Relaxed structures from a DFT study of a free-standing (101) film of 6 cation layers cut from polar orthorhombic (Pca21) HfO2; polar axis c, 1×2 cell, with 1 × (O²⁻ added on the positive face and O²⁻ taken off on the negative face) per 73 Å² cell

They can include metastable forms, forms that only their symmetry keeps from distorting, and reference structures, such as a clean host or a free molecule. Many lattices were held, and may come from another functional. Learned potentials proposed many of the starting structures, and made any amorphous part.

A film (24 Hf and 48 O atoms), relaxed in r2SCAN+rVV10:
72
Lattice="5.0147 0 0 0 14.5163 0 0 0 24.9" pbc="T T F"
O 0.559 9.068 7.016
O 2.076 5.829 7.123
O 2.091 2.146 7.832
Hf 1.355 10.786 7.845
O 2.05 12.812 7.858
Hf 1.274 4.213 7.968
Hf 1.448 7.6 7.995
O 2.781 9.225 7.998
O 4.449 3.517 8.07
Hf 1.303 0.252 8.201
O 4.565 13.959 8.252
O 4.544 11.178 8.482
O 0.33 5.987 8.872
Hf 3.619 2.289 9.479
Hf 3.585 12.756 9.585
O 2.568 0.175 9.742
O 2.263 4.052 9.702
O 2.744 7.33 9.72
Hf 3.78 9.524 9.697
O 2.133 11.008 9.71
O 0.371 1.368 9.8
O 0.524 8.571 9.76
Hf 3.784 5.576 10.011
O 4.626 3.858 10.718
O 4.482 11.252 10.903
O 4.606 13.783 11.314
O 2.74 2.067 11.434
Hf 1.425 7.547 11.44
O 2.221 12.828 11.445
Hf 1.298 0.333 11.451
O 2.774 9.214 11.498
O 4.658 6.552 11.615
Hf 1.334 10.914 11.643
Hf 1.356 3.675 11.723
O 2.325 5.574 11.694
O 0.416 9.19 12.42
O 0.425 1.97 12.502
Hf 3.707 12.923 12.978
O 2.378 0.106 13.226
Hf 3.671 5.701 13.339
O 2.765 10.954 13.332
O 0.347 4.591 13.365
O 2.314 7.455 13.368
O 0.434 11.876 13.362
Hf 3.664 1.745 13.452
O 2.728 3.653 13.45
Hf 3.709 9.03 13.467
O 4.744 14.465 14.03
O 4.664 7.34 14.309
Hf 1.372 11.06 14.927
Hf 1.303 3.74 15.04
O 2.636 5.538 15.14
O 4.711 9.94 15.115
O 2.817 12.816 15.075
O 2.243 1.738 15.173
O 4.626 2.583 15.189
O 2.325 9.163 15.277
Hf 1.306 14.427 15.367
Hf 1.326 7.225 15.511
O 0.282 5.404 16.016
O 0.584 12.489 16.122
O 4.913 0.338 16.768
O 2.239 3.659 16.812
Hf 3.771 9.135 16.779
Hf 3.767 12.977 16.824
Hf 3.61 1.969 16.855
Hf 3.601 5.174 16.992
O 0.457 8.238 17.022
O 2.941 7.161 17.112
O 2.519 0.022 17.162
O 3.391 11.047 17.402
O 4.39 3.481 17.884

A film (24 Hf and 48 O atoms), relaxed in r2SCAN+rVV10:
72
Lattice="5.0147 0 0 0 14.5163 0 0 0 24.9" pbc="T T F"
O 1.724 13.219 6.981
O 1.887 5.888 7.093
O 4.313 1.074 7.68
O 1.917 2.314 7.819
O 2.176 9.431 7.836
Hf 1.234 11.571 7.92
Hf 1.076 0.4 8.029
O 4.475 10.781 7.952
Hf 1.231 4.243 8.057
Hf 1.481 7.539 8.177
O 4.31 3.951 8.323
O 0.362 13.179 9.028
O 0.557 6.03 9.236
Hf 3.619 2.158 9.267
Hf 3.663 9.62 9.421
O 2.878 7.403 9.54
O 2.61 0.145 9.622
O 2.288 11.35 9.637
O 0.373 8.562 9.667
O 2.229 3.95 9.774
O 0.365 1.365 9.943
Hf 3.809 5.436 10.035
Hf 3.697 12.933 10.016
O 4.601 11.144 10.659
O 4.603 3.917 10.948
O 2.695 9.295 11.331
Hf 1.36 0.368 11.438
Hf 1.342 7.551 11.388
O 2.771 1.97 11.457
O 2.308 5.604 11.631
Hf 1.346 10.923 11.621
O 2.254 12.849 11.631
O 4.588 13.822 11.624
O 4.585 6.644 11.662
Hf 1.393 3.631 11.757
O 0.396 9.208 12.388
O 0.455 1.946 12.594
O 2.303 0.127 13.347
Hf 3.668 5.712 13.313
O 2.276 7.489 13.296
O 0.367 11.823 13.33
Hf 3.635 12.961 13.259
O 0.378 4.65 13.412
Hf 3.681 9.028 13.42
O 2.73 10.936 13.353
Hf 3.661 1.743 13.49
O 2.741 3.66 13.458
O 4.617 7.37 14.32
O 4.644 14.492 14.257
Hf 1.299 11.04 14.925
Hf 1.302 3.771 15.065
O 2.633 5.576 15.134
O 4.647 9.934 15.1
O 2.238 1.78 15.247
O 4.625 2.613 15.242
O 2.744 12.776 15.198
O 2.276 9.169 15.275
Hf 1.289 7.238 15.505
Hf 1.284 14.48 15.491
O 0.279 5.438 16.044
O 0.5 12.489 16.108
O 2.231 3.712 16.847
Hf 3.73 9.139 16.784
O 4.908 0.359 16.927
Hf 3.618 2.017 16.907
Hf 3.755 12.978 16.928
Hf 3.586 5.22 17.004
O 0.419 8.253 17.018
O 2.901 7.189 17.13
O 2.501 0.026 17.222
O 3.401 11.041 17.476
O 4.382 3.536 17.919
